Calculations on VRuCoSi3 in R3m (+1% biaxial strain in the (0001) plane) with PBEsol yield a volume of 14.0 Å^3/atom.